DFT results

r2SCAN meta-GGA gives In7GaP2As6 (Pmm2) a lattice constant a of 4.244 Å, a lattice constant b of 8.492 Å and a lattice constant c of 12.01 Å.
HSE06+D3 predicts that monoclinic Zr2SOH2Br2 (Pm) has a computed band gap of 3.3 eV.
r2SCAN+D3(BJ) predicts that the (11-20) surface of MgCd4S3Se2 (R3m) (6.3 Å film) has an electron affinity of 3.8 eV.
BEEF-vdW gives Ca2Pt2In (C2/c) a volume of 24 Å³/atom.
r2SCAN meta-GGA gives monoclinic Ga2Sc3AlN4P2 (Cm) a mean electron effective mass of 0.47 m_e.
r2SCAN meta-GGA gives Au on the Ag site (AuAg) (site 4 of 7) in orthorhombic Pd-Ag compound Pd3Ag13 (Amm2) (substituted fraction x = 1/26) a density of states within about 0.4 eV of the Fermi level of 0.247 states/eV per atom.
WC gives Ta7Nb5Cr4 (P-43m) a density of states within about 0.4 eV of the Fermi level of 1.246 states/eV per atom.
DFT (PBEsol) gives a (100) slab of orthorhombic Ag-Sn compound Ag3Sn (Imm2) (t_film = 9.4 Å) a work function of 4.3 eV.
r2SCAN meta-GGA predicts that orthorhombic Mn-Fe-Zn-Al compound MnFe3Zn2Al2 (Fmmm) has a Poisson's ratio (Hill average) of 0.290, a longitudinal speed of sound in a polycrystal of 5.641 km/s, a transverse speed of sound in a polycrystal of 3.066 km/s and an elastic Debye temperature of 434.3 K.
WC predicts that orthorhombic Ta-Nb-W compound Ta3Nb5W6 (Amm2) has a computed band gap of 0.0 eV.
r2SCAN meta-GGA predicts that the (010) surface of AgSnCrSe3 (Cmcm) (7.2 Å film) has an electron affinity of 4.7 eV.
HSE06 hybrid DFT gives a neutral native Pd interstitial (Pd(i)) in orthorhombic Ba-Pd-Bi compound Ba5Pd2Bi (Fmmm) (32 atoms per supercell) a density of states within about 0.4 eV of the Fermi level of 0.656 states/eV per atom.
PET-OMat-S (machine-learned potential) predicts that orthorhombic Ir-Fe-Ni compound Ir3Fe3Ni (Cmcm) (remark: not the ground state) has a shear modulus (Hill average) of 93.54 GPa, a Young's modulus (Hill average) of 230.9 GPa, a highest zone-centre vibration of the computed cell of 256.0 cm⁻¹, an energy of mixing from Ir3Ni4 and Ir3Fe4 in the I4/mmm structure of -3.366 meV/atom, a Poisson's ratio (Hill average) of 0.235 and a longitudinal speed of sound in a polycrystal of 4.260 km/s.
DFT (PBEsol) gives a (100) slab of monoclinic Ti-V-Mn compound TiV6Mn2 (C2/m) (t_film = 17.6 Å) a density of states within about 0.2 eV of the Fermi level of 1.146 states/eV per atom.
DFT (PBEsol) gives a neutral Sn monovacancy (VSn) (8-fold site) in monoclinic Ag-Au-Cu-Sn compound AgAu3Cu2Sn2 (Pm) (32 atoms per supercell) a density of states within about 0.4 eV of the Fermi level of 0.344 states/eV per atom.
DFT (PBEsol) predicts that cubic NaCaCoH6 (sodium calcium cobalt hydride) (F-43m) has a Poisson's ratio (Hill average) of 0.214, a longitudinal speed of sound in a polycrystal of 5.943 km/s, a transverse speed of sound in a polycrystal of 3.586 km/s and an elastic Debye temperature of 564.8 K.
HSE12 gives a neutral Ti monovacancy (VTi) (site 2 of 2) in orthorhombic ZrTi3N2 (zirconium titanium nitride) (Amm2) (24 atoms per supercell) a density of states within about 0.4 eV of the Fermi level of 0.337 states/eV per atom.
r2SCAN+D3(BJ) predicts that Br on the I site (BrI) (site 2 of 4) in monoclinic CdI3 (cadmium iodide) (C2) (substituted fraction x = 1/36) has a computed widest gap near the Fermi level of 1.954 eV and a computed gap between filled and empty levels of 1.954 eV.
DFT (PBEsol) predicts that W on the Mn site (WMn) in Mn2AlB2 MAB phase (Cmmm) (substituted fraction x = 1/10) has a substitution energy of 1.1 eV.
DFT (PBEsol) predicts that a (110) slab of tetragonal TiTaNb2N4 (titanium tantalum niobium nitride) (P4mm) (t_film = 10.8 Å) has a surface energy of 1.4 J/m2.
LC-ωPBE gives Os on the Ru site (OsRu) in monoclinic BaRuO4F (C2/m) (substituted fraction x = 1/4) (remark: doubtful) a computed widest gap near the Fermi level of 6.546 eV and a computed gap between filled and empty levels of 6.546 eV.
DFT (PBEsol) predicts that a (10-10) slab of rhombohedral Ba-Rh-Zn compound BaRh2Zn (R-3m) (t_film = 7.7 Å) has a surface energy of 1.4 J/m2.
r2SCAN+rVV10 gives SnPtTe4 (P-1) a reflectance at 589 nm of 52.45 %, a refractive index at 589 nm of 4.075, an extinction coefficient at 589 nm of 2.920, a refractive index at 193 nm of 1.124 and an extinction coefficient at 193 nm of 2.025.
r2SCAN meta-GGA predicts that a (110) film of ZrTiPd2 (about 13 Å thick (on the ordered crystal's own axes), with Zn for the outermost Pd) has a net magnetic moment of 0.3 μB/atom.